First-principles data

sodium- and aluminum-codoped wurtzite ZnO, with 4.17% and 4.17% of cation sites occupied, respectively, stress-free, one quasi-random Zn44Na2Al2O48 cell by r2SCAN+rVV10 → volume per cation 23.47 Å3, c-to-a ratio 1.610, average internal parameter u 0.3801
MoCl2⁺ + Cl + 2e⁻ channel in electron ionization of gaseous MoCl3 by ωB97M-V//ωB97X-D3(BJ) (remark: not checked against measurements) → 0 K thermochemical limit for the reaction 12.62 eV
reaction IrClBr2(g) → IrClBr(g) + Br(g) by ωB97M-V//ωB97X-D3(BJ) (remark: not checked against measurements) → bond strength (BDE, 0 K) 1.81 eV
free-standing cubic (P-43m) HfO2(111) slab with 5 cation layers, at +1.5% biaxial strain, bare, held to its symmetry by r2SCAN+rVV10 (remark: not checked against measurements) → energy of the corresponding bulk at the same strain with respect to unstrained monoclinic (P21/c) bulk 164.8 meV per cation
InGaZnO4 (amorphous), reaction Ga-O + H2 → Ga-H + H-O of one molecule with one Ga-O bond, at the bond with the lowest transition state found by r2SCAN+rVV10 (remark: barely checked against measurements; a learned potential made the glass; probably about 0.2 eV too low, to judge by coupled cluster on molecules; the search is unsure in glasses with a metal; reducing the cations instead may be far more favourable; the attacked bond doesn't fully break; includes the molecule's move from another atom, where it may react more easily) → Ea (from the molecule's lowest state next to the bond) 0.11 eV
free pair of neutral selenium and antimony atoms, lowest electronic state found, relative to the separate atoms by scalar-relativistic Hartree-Fock (remark: not checked against measurements) → pair interaction energy at an interatomic distance of 0.3 Å 10331.1 eV, pair interaction energy at an interatomic distance of 0.35 Å 7013.9 eV, pair interaction energy at an interatomic distance of 0.4 Å 4955.6 eV, pair interaction energy at an interatomic distance of 0.45 Å 3485.7 eV, pair interaction energy at an interatomic distance of 0.5 Å 2520.5 eV, pair interaction energy at an interatomic distance of 0.6 Å 1429.4 eV
α-cristobalite SiO2 (101) with silanol number αOH = 4.9 nm⁻² (single silanols), Hf atom (in C12H29HfO4; bonded to 4 O, and to 2 O of the surface) of reacted Hf(OiPr)4 (turned into C12H29HfO4 (with H from the slab, on O)), coverage 0.61 per nm² by HSE06 ΔSCF on r2SCAN+rVV10 geometries (remark: its lab check passed, but had no case like this; its calibration, in a metal, may not carry over; other products may be lower; less sure for a transition metal in a compound) → Hf 4f7/2 core ionization energy (relative to the vacuum level of the surface with no adsorbate, calibrated using one experimental peak) 21.47 eV
cubic yttria, manganese replacing yttrium, on the 8a site with 6 O neighbours at a mean 2.28 Å, in the growth that favours it most, with chemical potentials relative to the elements of -0.56 eV for Mn and -4.59 eV for Y by r2SCAN with HSE06 band edges (remark: not checked against measurements) → formation energy at the VBM for charge state +1 -1.12 eV, formation energy at the VBM for charge state 0 1.35 eV, formation energy at the VBM for charge state -1 4.41 eV, formation energy at the VBM for charge state -2 10.09 eV, formation energy with the Fermi level at midgap 1.35 eV
gaseous MoCl3 by PBE0-D3(BJ) → energy of the broken-symmetry doublet relative to the quartet 64.0 kJ/mol
nitrogen on the oxygen site with added hydrogen near the interface of a-HfO2 on a-InGaZn4O7, 2.7 Å into the amorphous InGaZn4O7 from interface 1 by r²SCAN (remark: one site in one model; includes a wider rearrangement of the stack; the passivant doesn't stay bonded at the defect; not checked against measurements) → energy gain on capture of a free H atom (positive if bound), Fermi level at the a-InGaZn4O7 valence band maximum 4.54 eV, binding energy of H relative to a free H atom (positive if bound), Fermi level at midgap of amorphous InGaZn4O7 3.87 eV
cubic Al2Lu [#227], chlorine replacing lutetium by PBEsol + defect scattering theory (remark: not checked against measurements) → dilute-limit defect resistivity per at.% 32.2 μΩ cm per at.%
monoclinic Hf0.5Zr0.5O2, space group P21/c, doped with lanthanum (6.25% of cation sites) and containing 1.56% compensating oxygen vacancies, clamped to the polar phase's (001) plane at -1% biaxial strain, in its own lowest orientation, one quasi-random Hf15Zr15La2O63 cell by r²SCAN (remark: not checked against measurements) → min(apc, bpc, cpc) 5.027 Å, pseudocubic lattice parameter bpc, with apc ≤ bpc ≤ cpc 5.245 Å, largest pseudocubic lattice parameter 5.350 Å
the gas-phase reaction Al(CH3CH(CH2)CH3)2(dmap) → AlH(CH3CH(CH2)CH3)(dmap) + CH3C(CH2)CH3, dmap: 1-dimethylamino-2-propoxide by RPBE//PBE0-D3(BJ) (remark: the same calculation in ωB97M-V missed its lab check) → ΔH_rxn at 298 K 50.4 kJ/mol
bare Al(111), reaction Hf(NMe2)4 → Hf(NMe2)3* + NMe2* (dissociative adsorption), 1.10 nm² cell by r2SCAN+rVV10 → zero-point correction to E_ads before reaction 0.03 eV, difference in zero-point energy between the product and the separated reactants (product minus reactants) 0.00 eV
amorphous In-Ga-Zn-O (In:Ga:Zn = 2:2:1), In atom (neighbours O at 2.17, 2.19, 2.22, 2.24, 2.24 and 2.25 Å; nearest metal Ga at 2.93 Å; 2.3 Å from the defect) at interstitial H (charge +1; as a hydroxyl; nearest metals In at 2.3 Å, Ga at 2.6 Å, In at 2.6 Å, In at 2.7 Å and Ga at 2.9 Å) by r²SCAN (remark: such values missed their lab check, which had only other elements; a learned potential made the glass) → nuclear quadrupole interaction constant C_Q(¹¹⁵In) -112 MHz, asymmetry parameter η of the electric field gradient tensor 0.18
layer of adsorbed C2H5C5H4 on a Rh(111) slab, 1.57 nm² cell by rev-vdW-DF2 → work function at an adsorbate density of 2.5 nm⁻² 3.64 eV, Bader net charge per adsorbed species (mean) at 2.5/nm² -0.26 e, work function at an adsorbate density of 3.2 nm⁻² 3.80 eV, Bader net charge per adsorbed species (mean) at 3.2/nm² -0.24 e
the reaction Cu(C2H5)* → Cu* + C2H5* on Al-terminated θ-CuAl2(001) by harmonic transition-state theory on optB88-vdW//rev-vdW-DF2 (remark: the same calculation in rev-vdW-DF2 missed its lab check on barriers; the surface itself rearranges) → log10 of the reverse reaction rate per site in s⁻¹ at unit coverages and 300 °C 8.1
gas-phase EI fragmentation pathway WOBr2 + e⁻ → WOBr + Br⁺ + 2e⁻ by r2SCAN-D4//ωB97X-D3(BJ) (remark: not checked against measurements; a ground state's spin is unsure) → 0 K thermochemical limit for the reaction 15.95 eV
gas-phase dissociative electron attachment e⁻ + Ga(OMe)3 → Ga(OMe)2⁻ + OCH3 by B2GP-PLYP-D3(BJ)//ωB97X-D3(BJ) (remark: not checked against measurements) → 0 K thermochemical limit for the reaction 1.62 eV
gas-phase dissociative ionization e⁻ + IrCp(C2H4) → IrCp⁺ + C2H4 + 2 e⁻ by ωB97M-V//ωB97X-D3(BJ) (remark: not checked against measurements) → 0 K thermochemical limit for the reaction 9.23 eV
near-interface Si dangling bond backed by three Si, HfO2 on Si(001), 0.7 Å into the Si from interface 2, the lower (001) face of Si against HfO2 by HSE06 (remark: one site in one model) → net magnetic moment (spin only) in charge state -1 0.00 μB, length of the shortest bond formed by the Si atom, with Si, in the -1 charge state 2.354 Å, q_IAO(Si), charge state -1 -0.39 e
reaction cyclo[CH(SiH3)CHCHCHCH]* → cyclo[CH(SiH2)CHCHCHCH]* + H* on Si-terminated TiSi(210) (axes b < c < a) by r2SCAN+rVV10//rev-vdW-DF2 (remark: not checked against measurements) → ΔEr (each adsorbed species calculated separately) -0.05 eV
Si2N2O [Cmc21], vacancy of Si, charge -1, spin 1/2, about C1 symmetry, nucleus: O with 2 Si at 1.63 Å, 2.59 Å from the atom with the most spin by PBEsol on HSE06 geometries (remark: this charge is never the stable one) → a_iso(¹⁷O) -4.96 MHz, anisotropic ¹⁷O hyperfine coupling constant b (A∥ = a + 2b) -9.87 MHz, ¹⁷O NQCC -4.84 MHz, Voronoi atomic spin population ρ 0.057 electrons
gas-phase dissociative electron attachment e⁻ + Ti(NEtMe)4 → Ti(NEtMe)3 + NEtMe⁻ by B2GP-PLYP-D3(BJ)//ωB97X-D3(BJ) (remark: not checked against measurements) → 0 K thermochemical limit for the reaction 3.07 eV